First-principles data

Calculations on C2SiV (space group P3m1) (uniaxial strain ∥ [11-20]: +1%, transverse dimensions constant) with HSE06 yield a computed band-gap energy of 0.00 eV.